| formula | symmetry | system | theory | remark | result |
|---|---|---|---|---|---|
| InGaAlP3 | Imm2 | (001) plane strained biaxially by +3%, remaining dimensions unchanged | PBE0@PBE | - | calculated E_g^dir 2.372 eV |
| CuNiSeTe | Pmm2 | on the lattice of CuFeSeTe | GGA-PBE | - | calculated bandgap 0.0 eV |
| PtPdSi2 | Pmn2_1 | at a pressure of 6 GPa | r²SCAN | - | average DOS within approximately ±0.2 eV of the Fermi level 0.217 states/eV per atom |
| Cs2MnFeS4 | Imm2 | -2% biaxial strain in the (001) plane | optB88-vdW | not the ground state | net magnetization 0.5 μ_B/atom |
| CuGeO2 | P4/nmm | at 7.5 GPa | GGA-PBE | - | average volume per atom 13 Å3/atom |
| MgCdZnO3 | Cm | - | HSE06@PBE | - | calculated bandgap 2.4 eV |
| Sn3GeO8 | Cmmm | +2% uniaxial strain along [010] | r2SCAN+rVV10 | - | effective mass of electrons 0.21 m_0 |
| Mn3FeNi4 | P4/mmm | +1% (001) biaxial strain | PET-OMat-S (machine-learned potential) | - | total energy per atom referenced to zero strain 0.413 meV atom⁻¹; average of the two in-plane principal stresses (tension taken as positive) 0.517 GPa |